Computed values

* grain boundary diffusion of Cu along the Σ3(111)[1-10] symmetric tilt boundary of fcc Ir: RPBE (remark: the same calculation in r2SCAN missed its lab check) segregation energy referenced to the solute's lowest-energy site in bulk Ir (negative values favor segregation) -0.20 eV